Simulation summary

[DFT (r2SCAN)] SrNi2Sb2 (space group I4/mmm): n(Ni 3d) per atom summed over filled states = 9.0, occupied Ni 3d band centre relative to E_F = -1.80 eV, n(Sb 5s) per atom summed over filled states = 1.7, occupied Sb 5s band centre relative to E_F = -10.11 eV, n(Sb 5p) per atom summed over filled states = 3.9, occupied Sb 5p band centre relative to E_F = -3.65 eV